Computed values

formula, system, method, remark, result
"AlMe2Cl adsorbed on GaN(10-10), with one NH2 on each top Ga and one H on each top N", "molecular adsorption, coverage 1.01 nm⁻²", r²SCAN+rVV10, -, deformation energy of the surface 0.51 eV; deformation energy of the adsorbate 0.57 eV; interaction energy of the deformed adsorbate and surface -3.06 eV; nonlocal dispersion term of the adsorption energy -0.37 eV
"SiMe3(OMe) adsorbed on amorphous Si2N2O with 1.7 NH2, 3.4 OH and 3.4 NH per nm²", "molecular adsorption, coverage 0.85 nm⁻²", r²SCAN+rVV10, "one small patch, and a learned potential made the glass; the surface is metastable, as it has a lower form", deformation energy of the surface 0.06 eV; deformation energy of the adsorbate 0.04 eV; interaction energy of the deformed adsorbate and surface -0.89 eV; nonlocal dispersion term of the adsorption energy -0.35 eV
Ru(EtCp)2 adsorbed on bare Co(0001), "molecular adsorption, coverage 0.68 nm⁻²", r²SCAN+rVV10, -, deformation energy of the surface 0.08 eV; deformation energy of the adsorbate 0.42 eV; interaction energy of the deformed adsorbate and surface -1.77 eV; nonlocal dispersion term of the adsorption energy -0.90 eV
"Zr(NEtMe)4 adsorbed on hydroxylated monoclinic ZrO2(-111), with 4.5 bridging OH per nm²", "molecular adsorption, coverage 0.75 nm⁻²", r²SCAN+rVV10, a bond of the surface opens, deformation energy of the surface 1.33 eV; deformation energy of the adsorbate 3.37 eV; interaction energy of the deformed adsorbate and surface -6.94 eV; nonlocal dispersion term of the adsorption energy -1.26 eV
"TiCl4 adsorbed on GaAs(100)-(2×2), ending in As-S pairs", "molecular adsorption, coverage 0.78 nm⁻²", r²SCAN+rVV10, -, deformation energy of the surface 0.09 eV; deformation energy of the adsorbate 0.40 eV; interaction energy of the deformed adsorbate and surface -1.17 eV; nonlocal dispersion term of the adsorption energy -0.37 eV; zero-point energy change on adsorption 0.01 eV; highest harmonic wavenumber of the adsorbate 472 cm-1
"atomic F adsorbed on fluorinated anatase TiO2(001), with 4.7 terminal F per nm²", coverage 0.78 per nm², r²SCAN+rVV10, "distant slab atoms move, so it may depend on the cell's size; the real surface's reconstruction is left out", deformation energy of the surface 2.40 eV; interaction energy of the deformed adsorbate and surface -4.46 eV; nonlocal dispersion term of the adsorption energy -0.13 eV; zero-point energy change on adsorption 0.06 eV; highest harmonic wavenumber of the adsorbate 732 cm-1
EtI adsorbed on bare TiN(100), "molecular adsorption, coverage 0.86 nm⁻²", r²SCAN+rVV10, -, deformation energy of the surface 0.04 eV; deformation energy of the adsorbate 0.01 eV; interaction energy of the deformed adsorbate and surface -0.76 eV; nonlocal dispersion term of the adsorption energy -0.37 eV
"NiCp2 adsorbed on Ru(0001), with a quarter layer of O in hcp hollows (2×2)", "molecular adsorption, coverage 0.99 nm⁻²", r²SCAN+rVV10, "partly dissociated, with a bond stretched by over 18%", deformation energy of the surface 0.14 eV; deformation energy of the adsorbate 2.80 eV; interaction energy of the deformed adsorbate and surface -4.46 eV; nonlocal dispersion term of the adsorption energy -1.01 eV
"Hf(NEtMe)4 adsorbed on Si0.5Ge0.5(100)-(2×1), with one H on each dimer atom", "molecular adsorption, coverage 0.41 nm⁻²", r²SCAN+rVV10, one random arrangement of the alloy, deformation energy of the surface 0.01 eV; deformation energy of the adsorbate 0.05 eV; interaction energy of the deformed adsorbate and surface -0.80 eV; nonlocal dispersion term of the adsorption energy -0.62 eV
Si(nPr)Cl3 adsorbed on amorphous Si3N4 with 4.3 NH2 and 4.3 NH per nm², "coverage 0.86 per nm², intact", r²SCAN+rVV10, "one small patch, and a learned potential made the glass; the surface is metastable, as it has a lower form", deformation energy of the surface 0.01 eV; deformation energy of the adsorbate 0.01 eV; interaction energy of the deformed adsorbate and surface -0.69 eV; nonlocal dispersion term of the adsorption energy -0.43 eV
ScCp3 adsorbed on α-cristobalite SiO2(101) with 4.9 single silanols per nm², "coverage 0.61 per nm², intact", r²SCAN+rVV10, "partly dissociated, with a bond stretched by over 18%", deformation energy of the surface 0.32 eV; deformation energy of the adsorbate 0.74 eV; interaction energy of the deformed adsorbate and surface -2.27 eV; nonlocal dispersion term of the adsorption energy -0.58 eV
"NiCp2 adsorbed on Si(100)-(2×1), with one H on each dimer atom", "molecular adsorption, coverage 0.85 nm⁻²", r²SCAN+rVV10, "at best metastable, as a reacted form is lower in r2SCAN+rVV10", deformation energy of the surface 0.00 eV; deformation energy of the adsorbate 0.00 eV; interaction energy of the deformed adsorbate and surface -0.48 eV; nonlocal dispersion term of the adsorption energy -0.39 eV
W(CO)₆ on monoclinic HfO₂(001) after fluorination to 7.6 bridging F per square nanometre, "molecular adsorption, coverage 0.95 nm⁻²", r²SCAN+rVV10, "one of several forms of this termination; the surface is metastable, as it has a lower form", deformation energy of the surface 0.13 eV; deformation energy of the adsorbate 0.04 eV; interaction energy of the deformed adsorbate and surface -1.17 eV; nonlocal dispersion term of the adsorption energy -0.51 eV
CH₄ on clean β-Ga₂O₃(010), "molecular adsorption, coverage 0.73 nm⁻²", r²SCAN+rVV10, "the surface is metastable, as it has a lower form", deformation energy of the surface 0.06 eV; deformation energy of the adsorbate 0.04 eV; interaction energy of the deformed adsorbate and surface -0.48 eV; nonlocal dispersion term of the adsorption energy -0.14 eV; zero-point energy change on adsorption 0.04 eV; highest harmonic wavenumber of the adsorbate 3141 cm-1
AlMe2Cl adsorbed on bare amorphous InGaZnO4, "molecular adsorption, coverage 0.86 nm⁻²", r²SCAN+rVV10, "one small patch, and a learned potential made the glass; at best metastable, as a reacted form is lower in r2SCAN+rVV10", deformation energy of the surface 0.60 eV; deformation energy of the adsorbate 0.91 eV; interaction energy of the deformed adsorbate and surface -4.54 eV; nonlocal dispersion term of the adsorption energy -0.29 eV
"O2 adsorbed on θ-TaN(0001), with a full layer of NH in the places of the next N", "coverage 1.12 per nm², intact", r²SCAN+rVV10, the program warned about an electronic state; an idealized termination, deformation energy of the surface 0.00 eV; deformation energy of the adsorbate 0.05 eV; interaction energy of the deformed adsorbate and surface -0.39 eV; nonlocal dispersion term of the adsorption energy -0.09 eV; zero-point energy change on adsorption 0.00 eV; highest harmonic wavenumber of the adsorbate 1361 cm-1
"HfCp(NMe2)3 adsorbed on W(110), with half a layer of O in threefold hollows (2×1)", "molecular adsorption, coverage 0.88 nm⁻²", r²SCAN+rVV10, "at best metastable, as a reacted form is lower in r2SCAN+rVV10", deformation energy of the surface 0.73 eV; deformation energy of the adsorbate 2.56 eV; interaction energy of the deformed adsorbate and surface -4.97 eV; nonlocal dispersion term of the adsorption energy -1.41 eV
Si(nPr)(OMe)3 adsorbed on bare RuO2(110), "molecular adsorption, coverage 0.85 nm⁻²", r²SCAN+rVV10, the slab's magnetism is unchecked; the slab's magnetism is probably much exaggerated, deformation energy of the surface 0.13 eV; deformation energy of the adsorbate 0.31 eV; interaction energy of the deformed adsorbate and surface -3.32 eV; nonlocal dispersion term of the adsorption energy -0.85 eV
MeOH adsorbed on bare MgO(100), "coverage 0.71 per nm², intact", r²SCAN+rVV10, -, deformation energy of the surface 0.11 eV; deformation energy of the adsorbate 0.04 eV; interaction energy of the deformed adsorbate and surface -0.88 eV; nonlocal dispersion term of the adsorption energy -0.15 eV; zero-point energy change on adsorption 0.05 eV; highest harmonic wavenumber of the adsorbate 3117 cm-1
"SiH3(NEt2) adsorbed on hydroxylated α-Al2O3(0001), with 15.3 bridging OH per nm²", "molecular adsorption, coverage 0.73 nm⁻²", r²SCAN+rVV10, -, deformation energy of the surface 0.02 eV; deformation energy of the adsorbate 0.05 eV; interaction energy of the deformed adsorbate and surface -0.81 eV; nonlocal dispersion term of the adsorption energy -0.42 eV
"GeH4 adsorbed on a free monolayer of MoS2, with one top S in 16 missing", "coverage 0.72 per nm², intact", r²SCAN+rVV10, -, deformation energy of the surface 0.00 eV; deformation energy of the adsorbate 0.00 eV; interaction energy of the deformed adsorbate and surface -0.22 eV; nonlocal dispersion term of the adsorption energy -0.16 eV; zero-point energy change on adsorption 0.01 eV; highest harmonic wavenumber of the adsorbate 2169 cm-1
adsorbed N atom on the bare (110) surface of InP, adsorbate density 0.68 nm^-2, r²SCAN+rVV10, a bond of the surface opens, deformation energy of the surface 1.42 eV; interaction energy of the deformed adsorbate and surface -4.69 eV; nonlocal dispersion term of the adsorption energy -0.06 eV; zero-point energy change on adsorption 0.09 eV; highest harmonic wavenumber of the adsorbate 933 cm-1
"tricarbonyl(1,3-cyclohexadiene)ruthenium adsorbed on bare Mo(110)", "coverage 0.89 per nm², intact", r²SCAN+rVV10, -, deformation energy of the surface 0.79 eV; deformation energy of the adsorbate 4.76 eV; interaction energy of the deformed adsorbate and surface -11.18 eV; nonlocal dispersion term of the adsorption energy -1.07 eV
"Sn(NMe2)4 adsorbed on bare NiSi(010), in the setting Pnma, whose b is the shortest axis", "molecular adsorption, coverage 0.44 nm⁻²", r²SCAN+rVV10, "the thin slab distorts; the surface is metastable, as it has a lower form; at best metastable, as a reacted form is lower in r2SCAN+rVV10", deformation energy of the surface 0.40 eV; deformation energy of the adsorbate 2.22 eV; interaction energy of the deformed adsorbate and surface -5.35 eV; nonlocal dispersion term of the adsorption energy -1.04 eV
MoO₂Cl₂ on hydroxylated wurtzite-phase ZnO(0001) carrying 5.6 μ-OH groups per nm², "molecular adsorption, coverage 0.92 nm⁻²", r²SCAN+rVV10, "partly dissociated, with a bond stretched by over 18%; the slab has an unscreened polarization field; a bond of the surface opens", deformation energy of the surface 3.78 eV; deformation energy of the adsorbate 3.14 eV; interaction energy of the deformed adsorbate and surface -10.61 eV; nonlocal dispersion term of the adsorption energy -0.48 eV; zero-point energy change on adsorption 0.03 eV; highest harmonic wavenumber of the adsorbate 1017 cm-1
"SiMe3Cl adsorbed on fluorinated bixbyite In2O3(111), with 3.4 bridging F per nm²", "molecular adsorption, coverage 0.56 nm⁻²", r²SCAN+rVV10, "at best metastable, as a reacted form is lower in r2SCAN+rVV10", deformation energy of the surface 0.07 eV; deformation energy of the adsorbate 0.08 eV; interaction energy of the deformed adsorbate and surface -1.08 eV; nonlocal dispersion term of the adsorption energy -0.38 eV
H₂S on the bare (111) surface of bixbyite Y₂O₃, "molecular adsorption, coverage 0.52 nm⁻²", r²SCAN+rVV10, "at best metastable, as a reacted form is lower in r2SCAN+rVV10", deformation energy of the surface 0.02 eV; deformation energy of the adsorbate 0.01 eV; interaction energy of the deformed adsorbate and surface -0.45 eV; nonlocal dispersion term of the adsorption energy -0.12 eV; zero-point energy change on adsorption 0.06 eV; highest harmonic wavenumber of the adsorbate 2519 cm-1
"Si(OEt)4 adsorbed on 4H-SiC(0001), with one OH on each top Si atom", "coverage 0.56 per nm², intact", r²SCAN+rVV10, an idealized termination, deformation energy of the surface 0.20 eV; deformation energy of the adsorbate 0.12 eV; interaction energy of the deformed adsorbate and surface -1.25 eV; nonlocal dispersion term of the adsorption energy -0.61 eV
MoO₂Cl₂ adsorbate on the clean (111) surface of rhodium, "molecular adsorption, coverage 1.01 nm⁻²", r²SCAN+rVV10, "at best metastable, as a reacted form is lower in r2SCAN+rVV10", deformation energy of the surface 0.21 eV; deformation energy of the adsorbate 1.74 eV; interaction energy of the deformed adsorbate and surface -4.28 eV; nonlocal dispersion term of the adsorption energy -0.62 eV; zero-point energy change on adsorption 0.00 eV; highest harmonic wavenumber of the adsorbate 809 cm-1
EtCOOH adsorbed on bare RuAl(110), "molecular adsorption, coverage 1.00 nm⁻²", r²SCAN+rVV10, -, deformation energy of the surface 0.19 eV; deformation energy of the adsorbate 2.62 eV; interaction energy of the deformed adsorbate and surface -3.92 eV; nonlocal dispersion term of the adsorption energy -0.44 eV
SiH2Cl2 adsorbed on a free monolayer of h-BN, "coverage 0.74 per nm², intact", r²SCAN+rVV10, -, deformation energy of the surface 0.00 eV; deformation energy of the adsorbate 0.00 eV; interaction energy of the deformed adsorbate and surface -0.31 eV; nonlocal dispersion term of the adsorption energy -0.20 eV; zero-point energy change on adsorption 0.01 eV; highest harmonic wavenumber of the adsorbate 2277 cm-1
"atomic H adsorbed on Ge(111), with one H on each top Ge atom", coverage 0.80 per nm², r²SCAN+rVV10, "at best metastable, as a reacted form is lower in r2SCAN+rVV10; a bond of the surface opens", deformation energy of the surface 1.68 eV; interaction energy of the deformed adsorbate and surface -2.52 eV; nonlocal dispersion term of the adsorption energy -0.02 eV; zero-point energy change on adsorption 0.20 eV; highest harmonic wavenumber of the adsorbate 1972 cm-1